When an O atom (bonded to 1 In and 2 Zn; 3.54 Å from the defect) at an O vacancy holding one H (charge -1; as H on metal; the missing O was bonded to 2 In and 1 Zn; nearest metals In at 1.4 Å, In at 2.4 Å, Zn at 2.6 Å, Ga at 3.1 Å and In at 3.7 Å) in low-density a-InGaZnO<sub>4</sub> (ρ = 4.75 g/cm³) is calculated with r2SCAN (remark: not checked against measurements; a learned potential made the glass; metals trap two of the electrons, and in HSE06 such forms are almost never as stable as charge +1; without the cell's charged background, about 0.2 eV higher per unit of positive charge; with the core hole its sign may differ), the initial-state contribution to the O 1s binding energy shift from the average over O atoms in the defect-free film is -0.61 eV and the change in the atom's initial-state O 1s binding energy on introducing the defect is -0.08 eV.